DFT results

crystal & symmetry & system & theory & remark & result \\
\hline
ordered Mg0.125Zn0.875Se & F-43m & point defect Na_Zn, ordered alloy, 24g Wyckoff site, 4-fold Se coordination, average bond length 2.46 Å & r²SCAN with HSE06 band edges & a further charge may be stable; this method missed its lab check & maximum stable charge state 0.00 e; minimum stable charge state -1 e \\
ordered AlSb0.125As0.875 & F-43m & point defect Re_Al, ordered alloy, 16e Wyckoff site, mixed As3Sb1 coordination shell, average bond length 2.49 Å & r²SCAN with HSE06 band edges & a charge may not be stable & maximum stable charge state 2 e \\
ordered Mg0.5Zn0.5O & Pmc21 & point defect Ga_Zn, ordered alloy & r²SCAN with HSE06 band edges & this method missed its lab check & maximum stable charge state 1 e; minimum stable charge state 0.00 e \\
cubic Sc2O3 & Ia-3 & Ga on Sc's site, on the 8a site with 6 O neighbours at a mean 2.12 Å & HSE06 hybrid DFT & a lower state may be missing; a further charge may be stable & maximum stable charge state 0.00 e; minimum stable charge state -2 e \\
ordered Mg0.25Zn0.75Se & P-43m & point defect Cr_Mg, ordered alloy & HSE06 hybrid DFT & this method missed its lab check & maximum stable charge state 1 e; minimum stable charge state -1 e \\
zinc-blende BP & - & point defect Te_P & HSE06 hybrid DFT & a further charge may be stable; this method missed its lab check & maximum stable charge state 1 e; minimum stable charge state 0.00 e \\
HfZrO4 & P21 & interstitial F, an ordered alloy & HSE06 hybrid DFT & a lower state may be missing; the guest may have taken a host atom's site; the carriers may be the host's own; a charge may not be stable; a further charge may be stable; this method missed its lab check & maximum stable charge state 2 e \\
AlSb & F-43m & interstitial Pt & r²SCAN+rVV10 with HSE06 band edges & a lower state may be missing; a further charge may be stable; a charge may not be stable & maximum stable charge state 0.00 e; minimum stable charge state -2 e \\
ordered In0.25Al0.75As & P-43m & point defect Cd_In, ordered alloy & r²SCAN with HSE06 band edges & a further charge may be stable; this method missed its lab check & maximum stable charge state 0.00 e; minimum stable charge state -1 e \\
Al7BN8 & Cm & point defect Nb_Al, ordered alloy, Wyckoff position 4b, coordinated by 4 N at an average distance of 1.90 Å & DD-RSH-CAM & - & maximum stable charge state 2 e \\
Zn2SnO4 & P4122 & interstitial Mo & r²SCAN with HSE06 band edges & a lower state may be missing; a further charge may be stable & maximum stable charge state 6 e; minimum stable charge state 2 e \\
BN & F-43m & Li on B's site & r²SCAN with HSE06 band edges & - & maximum stable charge state 1 e; minimum stable charge state -2 e \\
luzonite Ga3AlAs4 & P-43m & Sn on Al's site, an ordered alloy & HSE06 hybrid DFT & this method missed its lab check & maximum stable charge state 1 e; minimum stable charge state 0.00 e \\
Ga7AlAs8 & F-43m & Ir on Ga's site, an ordered alloy, on the 4a site with 4 As neighbours at a mean 2.46 Å & DD-RSH-CAM & a charge may not be stable & maximum stable charge state 2 e; minimum stable charge state -2 e \\
wurtzite BeO & P63mc & point defect Au_Be & r²SCAN with HSE06 band edges & a further charge may be stable; this method missed its lab check & maximum stable charge state 2 e; minimum stable charge state -3 e \\
GeAsSe & Pnna & interstitial Au & DD-RSH-CAM & a lower state may be missing; a further charge may be stable; this method missed its lab check & maximum stable charge state 1 e \\